Simulation summary

LAK on r²SCAN geometries gives a Ga atom (bonded to 5 O; 2.49 Å from the defect) at an O vacancy holding one H (charge +1; as H on metal; the missing O was bonded to 1 In, 1 Ga and 2 Zn; nearest metals Zn at 1.6 Å, In at 2.0 Å, Ga at 2.5 Å, Zn at 3.1 Å and Zn at 3.3 Å) in a-In–Ga–Zn–O with cation ratio In:Ga:Zn = 1:1:2 (remark: such values missed their lab check; a learned potential made the glass; includes a lasting rearrangement of the glass) a quadrupole interaction constant C_Q of the ⁷¹Ga nucleus of -27.2 MHz.